First-principles data

Calculations on the band of the bend of OH bonded to two Hf (the 2nd highest in wavenumber of 3 such; 4 modes per cell) on hydroxylated monoclinic HfO2(001), with 7.6 bridging OH per nm² (1.1 nm² cell) with r²SCAN+rVV10 (remark: not checked against measurements) yield an IR intensity per cell with the field normal to the surface of 90 km/mol. With RPBE ΔSCF on r²SCAN+rVV10 geometries, we obtain for a surface Ru atom (bonded to 3 H and 9 Ru, and to N of the adsorbate; 0.2 Å above the adsorbate-free surface's top heavy atom) beside intact adsorbed (3-aminopropyl)triethoxysilane on Ru(0001), with a full layer of H in fcc hollows (coverage 0.63 per nm²) (remark: its lab check passed, but had no case like this; at best metastable, as a reacted form is lower) a Ru 3d5/2 core-level binding energy (CLBE, Fermi-level reference, aligned to one measured peak) of 279.99 eV and a Ru 3d5/2 BE shift from the substrate signal of -0.01 eV. With harmonic transition-state theory on rev-vdW-DF2, we obtain for the H-transfer step from adsorbed CH2CHCHC to the Rh(100) surface, CH2CHCHC* → CHCHCHC* + H* (remark: this method missed its lab check on barriers) a lg(k_fwd/s⁻¹) at 200 °C of 10.3, a lg(k_fwd/s⁻¹) at 300 °C of 10.8, a lg(k_fwd/s⁻¹) at 400 °C of 11.2 and a log10(k_rev/s⁻¹) at 300 °C, per site at unit coverages of 8.2. Calculations on the band of the antisymmetric C-H stretch of CH3 bonded to N (the lower in wavenumber of 2 such; 7 modes per cell) at the reacting site after the step O-H* + Hf(NMe2)4 → O-Hf(NMe2)3* + HNMe2 on 4H-SiC(0001) with 1 ML of OH atop the surface Si atoms (1.0 nm² surface cell) with rev-vdW-DF2 (remark: not checked against measurements; an idealized termination; the product may have lower forms) yield an IR intensity per cell with the field normal to the surface of 65 km/mol. With r²SCAN+rVV10, we obtain for a Si atom (in C5H14NSi; bonded to N and 3 C) of reacted SiMe3(NMe2) (split into C5H14NSi (on Ti) and H (on Ti)) on pristine Ti(0001) (at a coverage of 0.84/nm²) (remark: other products may be lower) a d_Si-N of 1.81 Å, a shortest Si-C bond distance of 1.86 Å, a longest Si-C bond distance of 1.87 Å and a height h above the top non-H atom of the adsorbate-free slab of 3.7 Å. Calculations on the aqueous cleavage of the Si-H bond of Si(OH)3-H by OH⁻ with N(CH3)4⁺ (associative reaction path, 1 M etchant as a preformed complex, 3 added explicit waters) with PBE0-D3(BJ)/SMD//B3LYP-D4 (remark: this method missed its lab check) yield a Gibbs free energy of the reactant complex relative to the separated reactants at 25 °C of -21.7 kJ mol⁻¹, an activation free energy from the separated reactants to the first transition state (Si–O bond formation) at 25 °C of 31.7 kJ mol⁻¹, a ΔG of the adduct intermediate with respect to the separate reactants at 25 °C of 9.2 kJ mol⁻¹, a Gibbs free energy ΔG at 25 °C of the second transition state, in which the Si–H bond breaks and hydrogen is transferred, referenced to infinitely separated reactants of 34.7 kJ mol⁻¹ and a ΔGPC relative to isolated reactants (T = 25 °C) of -92.8 kJ mol⁻¹. With r2SCAN, we obtain for interstitial Pd diffusion in Nb4N3 (niobium nitride) in I4/mmm, tetragonal a QB(Pd, TS) from Bader charge analysis of -1.17 e, a local magnetic moment on Pd in the transition state of 0 μB, a V_rel (saddle point) of 22.4 Å^3, a shortest Pd-Nb interatomic distance at the saddle point of 2.38 Å and a shortest Pd-N interatomic distance at the saddle point of 3.03 Å. With optB88-vdW on rev-vdW-DF2 geometries, we obtain for an ordered monolayer of the amine C8H19N (R-NH2 → RNH2*, R = octyl) on clean β-Mo2N (001) surface (grafting density 5.54 molecules/nm², 1 per simulation cell) (remark: not checked against measurements; r2SCAN+rVV10's magnetism here may be an artefact; the uncoated surface has a lower, rebuilt form) a reaction energy per molecule relative to the uncoated surface and gas-phase molecules (negative = favorable) of -1.92 eV. With HSE06, we obtain for substitutional nitrogen (N_O) with additional hydrogen near the a-HfO2/a-InGaZn4O7 heterointerface (at a depth of 2.7 Å in amorphous InGaZn4O7 from interface 1) (remark: one site in one model; shallow levels aren't counted; the passivant doesn't stay bonded at the defect; includes a wider rearrangement of the stack; a more oxidized form may be more stable; its depth differs with its charge) a stable defect charge at EF − EV = 0, with EV that of a-InGaZn4O7 of 6 e. With LAK on r²SCAN geometries, we obtain for a metal with a share of the trapped electrons at an O vacancy (charge 0) in In-Ga-Zn oxide (amorphous, 4:2:3 metal atomic ratio) (remark: such values missed their lab check, which had only other elements; a learned potential made the glass; some sites may ionize in a larger cell; some sites include a lasting rearrangement of the glass) a site-averaged magnitude of C_Q for ¹¹⁵In (24 sites with In in that position) of 237 MHz, a magnitude of the ¹¹⁵In NQCC C_Q, lowest of 24 In-occupied sites of 88 MHz, an upper end of the range of ¹¹⁵In C_Q magnitudes at 24 indium sites of 460 MHz, a 1σ spread in the magnitude of C_Q(¹¹⁵In) across 24 In sites of 93 MHz, a ¹¹⁵In NMR quadrupolar coupling magnitude abs(C_Q), averaged over the 4 sites with 3 In–O bonds each of 319 MHz and a ¹¹⁵In NMR quadrupolar coupling magnitude abs(C_Q), averaged over the 13 sites with 4 In–O bonds each of 246 MHz. With PBE0-D3(BJ)//ωB97X-D3(BJ), we obtain for the gas-phase dissociative electron attachment e⁻ + SePh2 → SePh⁻ + Ph (remark: not checked against measurements) an Eth (thermochemical, 0 K) of 0.84 eV. With r²SCAN+rVV10//rev-vdW-DF2, we obtain for SiH3CH3 adsorbed on Si-terminated Mo3Si(110) precovered with 7.4 Br per nm² (1.35 nm² cell) (remark: the same calculation in rev-vdW-DF2 missed its lab check on clean surfaces) an adsorbate binding energy (negative = attractive) of -0.25 eV. With r2SCAN, we obtain for an O atom (bonded to 3 In and 1 Zn; 3.37 Å from the defect) at an O vacancy (charge +2; the missing O was bonded to 2 In, 1 Ga and 1 Zn; nearest metals In at 1.9 Å, Ga at 2.0 Å, In at 2.6 Å, In at 2.9 Å and Zn at 3.2 Å) in In-Ga-Zn oxide (amorphous, 3:1:2 metal atomic ratio) (remark: such values missed their lab check; a learned potential made the glass; includes a lasting rearrangement of the glass) a C_Q(¹⁷O) of 2.24 MHz and a quadrupole asymmetry parameter η of 0.78. With PBEsol ΔSCF on r²SCAN geometries, we obtain for the C–Si complex (C_O–Si_Al) in α-Al2O3 in R-3c, rhombohedral (charge -3, atom: Al with 5 O at 1.77 to 2.22 Å and 1 C at 1.89 Å, 1.9 Å from the defect) (remark: such values missed their lab check, which had only other elements) an Al 2p BE shift vs. pristine crystal of -2.44 eV. Calculations on Au in an interstitial position in luzonite Ga3AlAs4 (alloy with ordered site occupancies) with r²SCAN with HSE06 band edges (remark: a lower state may be missing) yield a zero-phonon line (ZPL) for hole capture at q = -1 of 0.97 eV, a Franck–Condon shift for hole capture at charge -1 of 0.25 eV and a PL FWHM (300 K, hole capture, initial charge -1) of 0.27 eV. With LAK on r²SCAN geometries, we obtain for an O atom (bonded to 2 Ga and 2 Zn; 3.93 Å from the defect) at interstitial H (charge +1; as a hydroxyl; nearest metals Zn at 2.4 Å, Zn at 2.5 Å, Ga at 2.6 Å, Zn at 2.7 Å and Ga at 3.0 Å) in amorphous Ga-Zn-O with Ga:Zn = 2:1 (remark: such values missed their lab check; a learned potential made the glass; includes a lasting rearrangement of the glass) a C_Q(¹⁷O) of -2.61 MHz.